Simulation summary

Crystal & Symmetry & Case & Theory & E$_{vac}$ − E$_F$ [eV] \\
\hline
FeCo$_3$Ga$_4$ intermetallic & P4/mmm, no. 123 & (1 1 0) face & r²SCAN & 4.81 \\
NbPt$_2$ intermetallic & Immm, no. 71 & (1 1 0) face & r²SCAN & 4.86 \\